First-principles data

PtAu in #166, (0001) biaxial strain, ε = +0.8% by EAM (force field) -> ΔE vs. the undeformed cell 1.739 meV/atom, ⟨σ∥⟩ (tension positive) 2.014 GPa
TiTaSiGe in #59, (100) biaxial strain, ε = -1.2% by MACE-MPA-0 (machine-learned potential) -> ΔE vs. the undeformed cell 2.995 meV/atom, ⟨σ∥⟩ (tension positive) -2.505 GPa
In4Al2As3Sb3 in #156, +1.6% [11-20] uniaxial strain by PBEsol -> ΔE vs. the undeformed cell 1.412 meV/atom, uniaxial stress σ (positive in tension) 1.026 GPa
ordered InP0.25As0.5Sb0.25 in #6, (001) biaxial strain, ε = +0.75% by MACE-MPA-0 (machine-learned potential) -> ΔE vs. the undeformed cell 1.022 meV/atom, ⟨σ∥⟩ (tension positive) 0.712 GPa
Zn2HfSnO6 in R3, +0.8% biaxial strain in the (10-10) plane by PBE -> ΔE vs. the undeformed cell 0.989 meV/atom, ⟨σ∥⟩ (tension positive) 1.583 GPa
SnPb3Se4 in #65, (001) biaxial strain, ε = -0.75% by CHGNet 0.3.0 (machine-learned potential) -> ΔE vs. the undeformed cell 0.240 meV/atom, ⟨σ∥⟩ (tension positive) -0.174 GPa
ordered InP0.25As0.25Sb0.5 in #160, -1.5% equibiaxial strain in (0001), other strain components zero by PBE -> ΔE vs. the undeformed cell 4.879 meV/atom, ⟨σ∥⟩ (tension positive) -1.670 GPa
ordered Sc0.8In0.2N in #12, -1% [010] uniaxial strain by PET-MAD-S 1.6 (machine-learned potential) -> ΔE vs. the undeformed cell 1.349 meV/atom, uniaxial stress σ (positive in tension) -3.748 GPa
Cd3Ga2O6 in #160, +1.5% [11-20] uniaxial strain by MACE-MPA-0 (machine-learned potential) -> ΔE vs. the undeformed cell 0.368 meV/atom, uniaxial stress σ (positive in tension) 0.556 GPa
Co5PdNi4 in #156, (0001) biaxial strain, ε = -0.75% by EAM (force field) -> ΔE vs. the undeformed cell 1.428 meV/atom, ⟨σ∥⟩ (tension positive) -2.706 GPa
hcp Al in #194, applied [1-100]–[11-20] shear of +4.5% by EAM (force field) -> ΔE vs. the undeformed cell 3.341 meV/atom, shear stress σs 1.436 GPa
NiS in Fm-3m, -1% biaxial strain in the (001) plane by WC (remark: doubtful: it includes the strain energy of another functional's geometry) -> ΔE vs. the undeformed cell 3.777 meV/atom